DFT results

At the PBEsol level, trigonal Cs$_2$TeO$_3$ [P321, trigonal] shows a second-order elastic constant C$_{33}$ of 30.59 GPa, a second-order elastic constant C$_{44}$ of 5.13 GPa, a polycrystalline Poisson's ratio ν (Hill average) of 0.341, a polycrystalline longitudinal elastic wave velocity v$_l$ of 2.515 km/s, an isotropic aggregate V$_S$ of 1.234 km/s and an elastic Debye temperature θ$_D$ of 139.5 K.
According to PBEsol, trigonal Cs$_2$NiTeO$_6$ [P-3m1, trigonal] (cell parameters taken from Cs$_2$PdTeO$_6$) has a second-order elastic constant C$_{33}$ of 195.1 GPa, a second-order elastic constant C$_{44}$ of 10.76 GPa, a polycrystalline Poisson's ratio ν (Hill average) of 0.248, a polycrystalline longitudinal elastic wave velocity v$_l$ of 3.341 km/s, an isotropic aggregate V$_S$ of 1.935 km/s and an elastic Debye temperature θ$_D$ of 239.9 K.
According to HSE06, tetragonal Ta$_5$CoSi$_2$ (tantalum cobalt silicide) [P-4m2, tetragonal] has a second-order elastic constant C$_{33}$ of 463.2 GPa, a second-order elastic constant C$_{44}$ of 33.37 GPa, a polycrystalline Poisson's ratio ν (Hill average) of 0.342, a polycrystalline longitudinal elastic wave velocity v$_l$ of 4.811 km/s, an isotropic aggregate V$_S$ of 2.358 km/s and an elastic Debye temperature θ$_D$ of 315.4 K.
At the LDA level, tetragonal Ba$_3$AsClBr$_2$ [P4/mmm, tetragonal] (cell parameters taken from Sr$_3$AsClBr$_2$) shows a second-order elastic constant C$_{33}$ of 164.4 GPa, a second-order elastic constant C$_{44}$ of 3.55 GPa and a polycrystalline Poisson's ratio ν (Hill average) of 0.366.
At the HSE06 level, hexagonal SrCuGe (strontium copper germanide) [P6$_3$/mmc, hexagonal] shows a second-order elastic constant C$_{33}$ of 88.49 GPa, a second-order elastic constant C$_{44}$ of 29.84 GPa, a polycrystalline Poisson's ratio ν (Hill average) of 0.407, a polycrystalline longitudinal elastic wave velocity v$_l$ of 3.607 km/s, an isotropic aggregate V$_S$ of 1.430 km/s and an elastic Debye temperature θ$_D$ of 167.6 K.
According to r2SCAN, hexagonal intermetallic Pd$_5$Pt [P-62m, hexagonal] has a second-order elastic constant C$_{33}$ of 284.2 GPa, a second-order elastic constant C$_{44}$ of 26.40 GPa, a polycrystalline Poisson's ratio ν (Hill average) of 0.415, a polycrystalline longitudinal elastic wave velocity v$_l$ of 4.268 km/s, an isotropic aggregate V$_S$ of 1.628 km/s and an elastic Debye temperature θ$_D$ of 222.7 K.
At the PBEsol level, W4Ag [I4/m] shows a second-order elastic constant C$_{33}$ of 383.8 GPa, a second-order elastic constant C$_{44}$ of 116.5 GPa, a polycrystalline Poisson's ratio ν (Hill average) of 0.359, a polycrystalline longitudinal elastic wave velocity v$_l$ of 4.652 km/s, an isotropic aggregate V$_S$ of 2.183 km/s and an elastic Debye temperature θ$_D$ of 290.8 K.
According to PBEsol, tetragonal Cs$_2$SnClBr$_5$ [I4mm, tetragonal] has a second-order elastic constant C$_{33}$ of 17.17 GPa, a second-order elastic constant C$_{44}$ of 7.70 GPa, a polycrystalline Poisson's ratio ν (Hill average) of 0.264, a polycrystalline longitudinal elastic wave velocity v$_l$ of 2.102 km/s, an isotropic aggregate V$_S$ of 1.190 km/s and an elastic Debye temperature θ$_D$ of 121.1 K.
According to PBEsol, tetragonal K$_2$MgH$_4$ (potassium magnesium hydride) [I4/mmm, tetragonal] has a second-order elastic constant C$_{33}$ of 43.90 GPa, a second-order elastic constant C$_{44}$ of 14.87 GPa, a polycrystalline Poisson's ratio ν (Hill average) of 0.198, a polycrystalline longitudinal elastic wave velocity v$_l$ of 5.450 km/s, an isotropic aggregate V$_S$ of 3.345 km/s and an elastic Debye temperature θ$_D$ of 443.1 K.
According to PBEsol+D3(BJ), Ba2AsBr [R-3m] has a second-order elastic constant C$_{33}$ of 42.04 GPa, a second-order elastic constant C$_{44}$ of 28.68 GPa, a polycrystalline Poisson's ratio ν (Hill average) of 0.277, a polycrystalline longitudinal elastic wave velocity v$_l$ of 3.502 km/s, an isotropic aggregate V$_S$ of 1.946 km/s and an elastic Debye temperature θ$_D$ of 197.0 K.
At the PBEsol level, La3Sb2Te [P-3m1] shows a second-order elastic constant C$_{33}$ of 79.98 GPa, a second-order elastic constant C$_{44}$ of 50.88 GPa, a polycrystalline Poisson's ratio ν (Hill average) of 0.275, a polycrystalline longitudinal elastic wave velocity v$_l$ of 3.914 km/s, an isotropic aggregate V$_S$ of 2.182 km/s and an elastic Debye temperature θ$_D$ of 224.8 K.
According to PBEsol, trigonal intermetallic Pt$_2$ZnGa$_2$ [P-3m1, trigonal] has a second-order elastic constant C$_{33}$ of 266.7 GPa, a second-order elastic constant C$_{44}$ of 45.22 GPa, a polycrystalline Poisson's ratio ν (Hill average) of 0.362, a polycrystalline longitudinal elastic wave velocity v$_l$ of 4.226 km/s, an isotropic aggregate V$_S$ of 1.967 km/s and an elastic Debye temperature θ$_D$ of 261.7 K.
According to HSE06, tetragonal Zr$_4$GaSi (zirconium gallium silicide) [I422, tetragonal] has a second-order elastic constant C$_{33}$ of 240.9 GPa, a second-order elastic constant C$_{44}$ of 99.88 GPa, a polycrystalline Poisson's ratio ν (Hill average) of 0.223, a polycrystalline longitudinal elastic wave velocity v$_l$ of 5.995 km/s, an isotropic aggregate V$_S$ of 3.582 km/s and an elastic Debye temperature θ$_D$ of 436.0 K.
At the GAM level, trigonal Cd$_3$STe$_2$ [P3m1, trigonal] shows a second-order elastic constant C$_{33}$ of 62.08 GPa, a second-order elastic constant C$_{44}$ of 11.49 GPa, a polycrystalline Poisson's ratio ν (Hill average) of 0.326, a polycrystalline longitudinal elastic wave velocity v$_l$ of 3.193 km/s, an isotropic aggregate V$_S$ of 1.622 km/s and an elastic Debye temperature θ$_D$ of 166.3 K.
According to BLYP, tetragonal MgSc$_2$CSn [P4/mmm, tetragonal] has a second-order elastic constant C$_{33}$ of 159.4 GPa, a second-order elastic constant C$_{44}$ of 70.46 GPa, a polycrystalline Poisson's ratio ν (Hill average) of 0.179, a polycrystalline longitudinal elastic wave velocity v$_l$ of 6.466 km/s, an isotropic aggregate V$_S$ of 4.042 km/s and an elastic Debye temperature θ$_D$ of 497.3 K.
At the PBEsol level, CaInAsS [R3m] shows a second-order elastic constant C$_{33}$ of 69.43 GPa, a second-order elastic constant C$_{44}$ of 0.33 GPa and a polycrystalline Poisson's ratio ν (Hill average) of 0.441.
According to PBEsol, tetragonal intermetallic V$_2$PtNi$_3$ [P4/mmm, tetragonal] has a second-order elastic constant C$_{33}$ of 328.9 GPa, a second-order elastic constant C$_{44}$ of 125.8 GPa, a polycrystalline Poisson's ratio ν (Hill average) of 0.336, a polycrystalline longitudinal elastic wave velocity v$_l$ of 5.718 km/s, an isotropic aggregate V$_S$ of 2.841 km/s and an elastic Debye temperature θ$_D$ of 414.7 K.
At the PBEsol level, hexagonal Nb$_4$InSnC$_2$ (niobium indium tin carbide) [P-6m2, hexagonal] shows a second-order elastic constant C$_{33}$ of 271.4 GPa, a second-order elastic constant C$_{44}$ of 109.8 GPa, a polycrystalline Poisson's ratio ν (Hill average) of 0.269, a polycrystalline longitudinal elastic wave velocity v$_l$ of 5.941 km/s, an isotropic aggregate V$_S$ of 3.338 km/s and an elastic Debye temperature θ$_D$ of 443.4 K.
At the LDA level, tetragonal TlNa$_2$AgO$_2$ (thallium sodium silver oxide) [I4/mmm, tetragonal] shows a second-order elastic constant C$_{33}$ of 104.7 GPa, a second-order elastic constant C$_{44}$ of 13.26 GPa, a polycrystalline Poisson's ratio ν (Hill average) of 0.328, a polycrystalline longitudinal elastic wave velocity v$_l$ of 3.597 km/s, an isotropic aggregate V$_S$ of 1.819 km/s and an elastic Debye temperature θ$_D$ of 242.2 K.
At the PBEsol level, tetragonal intermetallic Sc$_4$PtAg$_3$ [P4/mmm, tetragonal] shows a second-order elastic constant C$_{33}$ of 126.2 GPa, a second-order elastic constant C$_{44}$ of 49.10 GPa, a polycrystalline Poisson's ratio ν (Hill average) of 0.350, a polycrystalline longitudinal elastic wave velocity v$_l$ of 4.400 km/s, an isotropic aggregate V$_S$ of 2.112 km/s and an elastic Debye temperature θ$_D$ of 265.9 K.
According to PBEsol, tetragonal intermetallic NbIr$_2$Al$_3$ [P4/mmm, tetragonal] (cell parameters taken from NbNi$_2$Al$_3$) has a second-order elastic constant C$_{33}$ of 362.4 GPa, a second-order elastic constant C$_{44}$ of 182.6 GPa, a polycrystalline Poisson's ratio ν (Hill average) of 0.286, a polycrystalline longitudinal elastic wave velocity v$_l$ of 6.418 km/s, an isotropic aggregate V$_S$ of 3.512 km/s and an elastic Debye temperature θ$_D$ of 493.0 K.
According to r2SCAN, rhombohedral ordered GeS$_{0.25}$Te$_{0.75}$ [R3m, rhombohedral] has a second-order elastic constant C$_{33}$ of 33.20 GPa, a second-order elastic constant C$_{44}$ of 33.36 GPa, a polycrystalline Poisson's ratio ν (Hill average) of 0.237, a polycrystalline longitudinal elastic wave velocity v$_l$ of 3.445 km/s, an isotropic aggregate V$_S$ of 2.023 km/s and an elastic Debye temperature θ$_D$ of 223.8 K.
According to r2SCAN, tetragonal Sr$_4$SbAsBr$_2$ [I-4m2, tetragonal] has a second-order elastic constant C$_{33}$ of 33.87 GPa, a second-order elastic constant C$_{44}$ of 14.54 GPa, a polycrystalline Poisson's ratio ν (Hill average) of 0.231, a polycrystalline longitudinal elastic wave velocity v$_l$ of 3.530 km/s, an isotropic aggregate V$_S$ of 2.089 km/s and an elastic Debye temperature θ$_D$ of 210.8 K.
According to PBEsol, tetragonal intermetallic Ru$_3$CoNiAl$_5$ [P4mm, tetragonal] has a second-order elastic constant C$_{33}$ of 338.0 GPa, a second-order elastic constant C$_{44}$ of 125.2 GPa, a polycrystalline Poisson's ratio ν (Hill average) of 0.265, a polycrystalline longitudinal elastic wave velocity v$_l$ of 6.918 km/s, an isotropic aggregate V$_S$ of 3.915 km/s and an elastic Debye temperature θ$_D$ of 557.5 K.